Crystal & Space group & Case & Theory & Result \\
\hline
trigonal Sn$_{3}$Hf$_{8}$ScB$_{12}$ & P$\bar{3}$m1 & - & r²SCAN & magnetization M 0.00 Bohr magnetons per atom \\
SrScSb & I4/mmm & - & r²SCAN & density 4.63 g cm⁻³; E$_{hull}$ (compound itself excluded from the hull) 24 meV/atom; cohesive energy E$_{c}$ 3.77 eV atom⁻¹; total density of states (TDOS) at E$_{F}$ 0.66 per eV per atom \\
cubic BiPtMn & F$\bar{4}$3m & - & r2SCAN+rVV10 & volume 21.4 Å3/atom \\
MnIr3Ga2 & Immm & - & r²SCAN & volume 13.9 Å3/atom \\
triclinic CH$_{3}$NH$_{3}$TlGe$_{2}$Cl$_{6}$ & P1 & - & r2SCAN+rVV10 & enthalpy of formation -0.75 eV atom⁻¹ \\
rhombohedral SnCaTe$_{2}$ & R$\bar{3}$m & - & r2SCAN+rVV10 & density 5.31 g cm⁻³; E$_{hull}$ (compound itself excluded from the hull) 52 meV/atom; cohesive energy E$_{c}$ 3.72 eV atom⁻¹ \\
Li2HfO3 & C2/c & - & r²SCAN & electronic part of the relative permittivity at the r²SCAN level 3.72 \\
triclinic ZrGa$_{6}$ZnCu$_{16}$B$_{8}$S$_{32}$ & P1 & - & r2SCANh & volume 16.4 Å3/atom \\
LaCoSi3 & C2/m & - & r²SCAN & volume 16.8 Å3/atom \\
Ba6Al2O9 & I4/m & - & r2SCAN+rVV10 & density 5.74 g cm⁻³; E$_{hull}$ (compound itself excluded from the hull) -2 meV/atom; cohesive energy E$_{c}$ 5.81 eV atom⁻¹ \\
orthorhombic GaIr$_{4}$Sc$_{5}$ & Cmmm & species: O2 & r²SCAN & energy released on O$_{2}$ uptake 12.07 eV per molecule; O$_{2}$ uptake by weight in the first reaction step 1.4 % \\
Bi1 Cs1 Na1 S2 & Pc & V_Bi (q = 0), Bi-rich limit & r2SCAN+rVV10 & energy of formation 0.73 eV \\